Computed values

Ti2Co in I4/mcm was studied in HSE06, where its density of states within about 0.2 eV of the Fermi energy equals 0.728 states/eV per atom.

BaCo2GeP in #107 was studied in OFR2, where its density of states within about 0.2 eV of the Fermi energy equals 0.523 states/eV per atom.

Within LDA, Ru2PtNi in Cmmm (+1.6% biaxial strain in the (100) plane) is found to have a density of states within about 0.2 eV of the Fermi energy of 1.497 states/eV per atom, a Fermi-surface average of vF of 3.510 10⁵ m/s, an E(ε) − E(0) of 10.10 meV/atom and an average in-plane stress (tensile positive) of 7.829 GPa.

BaSrGa2Al2 in #99 was studied in BEEF-vdW (remark: doubtful), where its density of states within about 0.2 eV of the Fermi energy equals 0.204 states/eV per atom.

Within WC, PdInNiSn2 in #156 (same cell size and shape as PdAuNiSn2) is found to have a density of states within about 0.2 eV of the Fermi energy of 0.494 states/eV per atom.

Within r2SCAN+D3(BJ)-ATM, Sc2Se in #186 (same cell size and shape as Sc2S) is found to have a density of states within about 0.2 eV of the Fermi energy of 0.872 states/eV per atom.

Within r²SCAN, Ti2Hf2CN3 in Imm2 (on the lattice of Ti2Nb2CN3) is found to have a density of states within about 0.2 eV of the Fermi energy of 0.301 states/eV per atom.

Within LDA (VWN), BaScO3 in #221 is found to have a density of states within about 0.2 eV of the Fermi energy of 1.090 states/eV per atom.

BaPtZn2Si in #107 was studied in HSE06, where its density of states within about 0.2 eV of the Fermi energy equals 0.333 states/eV per atom.

Within HSE06, delta-WN in P-6m2 is found to have a density of states within about 0.2 eV of the Fermi energy of 0.416 states/eV per atom and a Fermi-surface average of vF of 8.677 10⁵ m/s.

Ga4NP2Bi in Pmm2 was studied in r2SCAN+rVV10, where its density of states within about 0.2 eV of the Fermi energy equals 0.203 states/eV per atom.

Within r²SCAN, ordered In0.5Al0.5Ge in #123 (same cell size and shape as InAlSn2) is found to have a density of states within about 0.2 eV of the Fermi energy of 0.419 states/eV per atom and a Fermi-surface average of vF of 9.634 10⁵ m/s.